Ba5P4 (space group Pnma) by r²SCAN → clamped-ion permittivity ε_∞ computed with the r2SCAN functional 8.34
SnGe2Si (space group I-42d), (112) surface plane by GGA-PBEsol (remark: may be polar) → surface energy per unit area 0.99 J/m2
In2SiS3 (space group P-1), gap: G0W0, wavelength: 589, thickness: 500 by r2SCAN with independent particles and G0W0's gap → spread in the absorption edge across light polarizations 0.06 eV, α(589 nm) 0.00 per μm, photovoltaic efficiency limit for an absorber thickness of 500 nm 8.0 %, independent-particle electronic dielectric constant 7.37
Ga2Mn5Ge (space group I4/mmm) by r²SCAN → net magnetic moment μ 0.00 μB per atom
Bi2Sc3Te (space group P6_3/mmc) by r²SCAN → mean atomic volume 26.7 Å³ per atom
bismuth antimonate (space group Pnna) by r2SCAN+rVV10 → K_0 129 GPa
PtCaGe (space group Pnma), (210) surface plane by r²SCAN → WF 3.42 eV
ScLa2Ge2 (space group P4/mbm), no spin by r²SCAN → ρ_calc 5.93 g/cc, E_coh 4.80 eV/atom, DOS at the Fermi level 0.791 per eV per atom
V4SiSe4S4 (space group F-43m) by r2SCAN+rVV10 → ρ_calc 4.48 g/cc, energy above the convex hull of competing phases 22 meV atom⁻¹, E_coh 4.67 eV/atom
Cr3Si-type PtMo3, (100) surface plane by r²SCAN → WF 4.46 eV
CdZnGe2P4 (space group I-4), interstitial H by r2SCAN, against HSE06's band edges → donor ionisation energy (E_C − E_D) 0.55 eV, ionization energy of the deepest defect level, measured from the nearer band edge 0.55 eV, acceptor transition level relative to the valence band maximum 1.29 eV, ΔE_form(H_i, q = +1) at the VBM 0.68 eV
MoZrHf14O32 (space group P1) by r²SCAN (remark: the magnetic order is undecided) → net magnetic moment μ 0.04 μB per atom
Cd2IrCe (space group Cmcm), (010) surface plane by r²SCAN (remark: on (010), next to Cd and Ce) → r2SCAN activation energy for dissociation of adsorbed N2 0.78 eV, N2 dissociation barrier starting from the gas-phase molecule at the r2SCAN level 0.49 eV, energy of dissociatively adsorbed N2 with adjacent fragments, using the r²SCAN functional -1.12 eV, r2SCAN saddle-point energy for N2 dissociation 0.489 eV
Pd2Na (space group Fd-3m) by r²SCAN → ΔE_f -0.18 eV/atom
caesium aluminate (space group Fd-3m) by r2SCAN+rVV10 → ρ_calc 4.80 g/cc, energy above the convex hull of competing phases -167 meV atom⁻¹, E_coh 5.39 eV/atom
GaBa2Se4 (space group P2_1/c) by r2SCAN+rVV10 → ρ_calc 5.16 g/cc, energy above the convex hull of competing phases -7 meV atom⁻¹, E_coh 4.30 eV/atom
C49 hafnium disilicide, dilute In impurity by r²SCAN → enthalpy of dissolution per In atom 0.74 eV, dissolution energy of indium at saturation 0.74 eV, volume change per In solute atom 8.2 Å³
wurtz-stannite MgCu2SiSe4 by an optimally tuned hybrid with spin-orbit coupling → calculated band gap 2.37 eV
Sn2Rb2Te3 (space group P2_1/c) by r2SCANh → calculated direct band gap 2.16 eV, ρ_calc 4.52 g/cc, energy above the convex hull of competing phases 38 meV atom⁻¹
orthorhombic perovskite terbium orthoferrite, (100) surface plane by band alignment (HSE06, as a correction to r2SCAN+U+rVV10) (remark: about 0.7 eV less on a face of like energy; 4f levels left out) → E_v(CdTe) − E_v (HSE06, lowest-energy facet) 1.13 eV
PtSnO4 (space group P2/m), (10-2) surface by r²SCAN (remark: may be polar) → surface energy per unit area 1.56 J/m2
orthorhombic CuS (space group Cmcm) by r²SCAN → ρ_calc 4.74 g/cc, energy above the convex hull of competing phases 8 meV atom⁻¹, E_coh 3.71 eV/atom, DOS at the Fermi level 0.28 per eV per atom; vs experiment: CuS (P63/mmc): cohesive energy 670.2 kJ/mol, or 3.473 eV per atom (298 K); CuS (covellite, P63/mmc): density 4.6 g/cm³
MgCa4O5 (space group I4) by r²SCAN → K_0 117 GPa
Sc5S2 (space group C2/c), (20-1) surface plane by r2SCAN+rVV10 → WF 3.28 eV